| compound | symmetry | system | functional | remark | result |
|---|---|---|---|---|---|
| bare alpha-MoO3(010) | - | ligand transfer O* + PCl3 → O-PCl2* + Cl*, which hands Cl to a top Mo atom (originally bonded to 6 O), cell area 1.29 nm² | r²SCAN+rVV10 | a structure isn't fully relaxed; its electronic state is in doubt; the slab may be too thin | ZPVE correction to ΔE_rxn (product relative to separated reactants) 0.09 eV |
| surface reaction HCl_ad → Cl_ad + H_ad on the Al termination of γ-TiAl(110) | - | - | harmonic transition-state theory on rev-vdW-DF2 | this method missed its lab check on barriers | lg(k_fwd/s⁻¹) at 200 °C 11.9; lg(k_fwd/s⁻¹) at 300 °C 11.9; lg(k_fwd/s⁻¹) at 400 °C 11.9; log10 k_b (s⁻¹ per site, unit coverages) at 300 °C -1.3; log10 of the reaction probability per gas-surface collision at 300 °C -0.3 |
| initially bare amorphous InGaZnO4, after adsorbing 15.5 H per nm² | - | removal of one surface atom as H2O(g), 1.16 nm² cell | RPBE//r²SCAN+rVV10 | not checked against measurements; a rebuilt layer, which a real surface needn't reach; an upper bound; electrons probably enter the slab's conduction band, so it's sensitive to the cell and method; one patch of a glass that a learned potential made | energy cost of removal at the easiest site found, with any ligands abstracted from the surface 0.76 eV |
| Langmuir–Hinshelwood step N(CH3)2* + NH3* → HN(CH3)2* + NH2* on W(110) | - | - | r²SCAN+rVV10//rev-vdW-DF2 | not checked against measurements | ΔE_r (each adsorbed species calculated separately) -0.14 eV |
| monoclinic ZrO2 | P21/c, monoclinic | (H(i) + H(i)) complex, charge +1, spin 1/2, about C1 symmetry, nucleus: Zr with 7 O at 2.05 to 2.29 Å, 3.32 Å from the atom with the most spin | PBEsol on HSE06 geometries | hardly checked against measurements for such a metal; this charge is never the stable one; much of the isotropic part may be the PAW potential's error; the isotropic part is numerically unsure by about 3 MHz; the orbital term is left out, and may be large; the isotropic part lacks core polarization | a_iso(⁹¹Zr) 7.63 MHz |
| Si(001)-2×1 with all other surface sites capped by H | - | band of the symmetric Si-H stretch of SiH3 bonded to Ge (one mode per cell) at the reacting site after the step SiH3CH3(g) → SiH3* + CH3* (at the two atoms of one dimer (bare Ge and bare Ge)), simulation cell of 2.4 nm² | rev-vdW-DF2 | the product may have lower forms | harmonic normal-mode frequency 2127 1/cm |
| thermal ALD of CoSi2 on Si-terminated CoSi2(111) from Co(iPr-dad)2, then SiHCl3, then H2 | - | doses: 10 Pa for 2 s then 100 Pa for 10 s then 100 Pa for 10 s, with 5 s purges, iPr-dad: 1,4-diisopropyl-1,4-diazabutadiene | a mean-field microkinetic model on optB88-vdW//rev-vdW-DF2 (worse than guessing on published processes) | this model missed its lab check; growth from the precursor alone may be false; the model has no sink for the precursor's carbon, so any that stays limits growth; some by-products' volatility is assumed; no growth of CoSi2, with solid C favoured; that may be false, as this functional puts deposition too far uphill | net areal density of Co atoms added per cycle at 100 °C 0.00 atoms/nm²; net areal density of Si atoms added per cycle at 100 °C 0.00 atoms/nm² |
| gas-phase dissociative ionization e⁻ + Rh(Me-amd)(C2H4) → Rh(C2H4) + Me-amd⁺ (rearranged) + 2 e⁻ | - | Me-amd: N,N'-dimethylacetamidinato | ωB97M-V//ωB97X-D3(BJ) | not checked against measurements | thermochemical threshold at 0 K 11.23 eV |
| [Fe(C2H2N3)(H2O)5]+ in aqueous media | - | octahedral, quintet, ligand bound by 1 ring N; ligand, in any protonation state: 1,2,4-triazole | B3LYP-D4/C-PCM with 12 explicit outer waters | - | d_av(Fe–N_ring) 2.114 Å; average Fe–OH₂ bond length 2.196 Å; H-bond count with outer waters (solute as donor) 9; number of H-bonds accepted by the solute from the outer waters 7 |
| bare Cu(111) slab | - | reaction HfCp(NMe2)3 → C11H22HfN3* + H* (by C-H scission; HfCp(NMe2)3 = (cyclopentadienyl)tris(dimethylamido)hafnium) at a full inhibitor layer of trichloro(propyl)silane (bound by Si(nPr)Cl3 → SiC3H7Cl2* + Cl*; 2.0 per nm²), less one molecule per cell,, supercell area of 1.48 nm² | optB88-vdW//r²SCAN+rVV10 | not checked against measurements; an unconfirmed saddle; the inhibitors move aside, over an unknown barrier | apparent barrier (transition state vs. separated reactants) -0.99 eV; activation energy from the adsorbed state 0.70 eV; transition-state energy difference between the inhibited and uninhibited surfaces (inhibited − uninhibited, each at its best site) -0.45 eV |
| acetic acid adsorbed on hydroxylated monoclinic HfO2(001), with 7.6 bridging OH per nm² | - | molecular adsorption, coverage 0.95 nm⁻² | r²SCAN+rVV10 | at best metastable, as a reacted form is lower in r2SCAN+rVV10 | net Bader charge of the adsorbate 0.00 e; VL shift upon adsorption -0.57 eV |
| P21/c monoclinic phase of Hf0.5Zr0.5O2 with Sr dopants at 3.12% of cation sites and charge-neutralizing O vacancies at 1.56% of sites | - | on a (111) polar-phase template at -1% epitaxial strain, in its own energetically favored orientation, one Zr16Hf15SrO63 quasirandom configuration | r²SCAN+rVV10 | the monoclinic phase is strongly distorted | average Bader charge per Sr atom 1.60 e; average Bader charge per Hf atom 2.72 e; average Bader charge per Zr atom 2.69 e; average Bader charge per O atom -1.36 e |